A surface Ni atom (bonded to 5 Si, and to Cr of the adsorbate; 0.1 Å above the adsorbate-free surface's top heavy atom) beside reacted Cr(CO)6 (split into C5CrO5 (on Ni and Si) and CO (on Ni)) on clean (010) face of orthorhombic NiSi (Pnma, shortest axis b) (adsorbed at a surface density of 0.89 × 10¹⁴ per cm²) was studied in PBEsol ΔSCF on r2SCAN+rVV10 geometries (remark: its lab check passed, but had no case like this; the thin slab distorts; the surface is metastable, as it has a lower form; other products may be lower), where its core-level Ni 2p3/2 binding-energy shift (relative to the substrate's own line) equals -0.71 eV.